Computed values

K2NaI3 (Immm) by DFT-PBEsol → hole mass (harmonic mean over directions) 0.930 m_e, shear modulus (Hill average) 6.81 GPa, Young's modulus (Hill average) 17.47 GPa, Poisson's ratio (Hill average) 0.283, longitudinal speed of sound in a polycrystal 2.583 km/s, transverse speed of sound in a polycrystal 1.421 km/s
CsK2BiF6 (R3) by DFT (r2SCAN) (remark: doubtful) → hole mass (harmonic mean over directions) 8.082 m_e
SrZnOTe (P63mc, no. 186) by r2SCAN+D3(BJ)-ATM → hole mass (harmonic mean over directions) 0.345 m_e
LiSrRhF6 (P312, no. 149) by DFT (r2SCAN) (remark: doubtful) → hole mass (harmonic mean over directions) 7.543 m_e
Ag2AlBS4 (I-4, no. 82) by DFT-PBEsol → hole mass (harmonic mean over directions) 0.837 m_e, shear modulus (Hill average) 23.91 GPa, Young's modulus (Hill average) 65.78 GPa, elastic constant C11 115.5 GPa, elastic constant C12 76.46 GPa
KMgCuSe2 (P2/c) by HLE16 → hole mass (harmonic mean over directions) 1.624 m_e
ZnIn2SnO6 (R3, no. 146) by r2SCAN+rVV10 → hole mass (harmonic mean over directions) 2.021 m_e
CaBiSe3 (C2/m, no. 12) by TASK → hole mass (harmonic mean over directions) 0.395 m_e